formula	space group	theory	result
Ag2InAl3	Fmm2	MACE-MPA-0 (machine-learned potential)	GH 13.04 GPa; E_Hill 36.71 GPa
AsITa	P3m1	PBE+D3(BJ)	unit-cell parameter a 3.587 angstrom; unit cell dimension c 6.296 angstrom; mass per unit volume 9.061 g/cc; mean nearest-neighbour (NN) spacing 2.676 angstrom